DFT results

Q: What does DFT-r2SCAN give for a regular Si-Si bond with added F near the interface of SiO2 on Si(001) (model 2) (1.9 Å into the Si from interface 1) (remark: one site in one model; not checked against measurements)?
A: The binding energy referenced to interstitial fluorine 7.2 Å inside the silicon (positive when bound, Fermi level at the silicon valence band edge) is 1.58 eV and the BE vs. interstitial F at depth 7.2 Å in Si (EF at Si midgap, positive = bound) is 1.58 eV.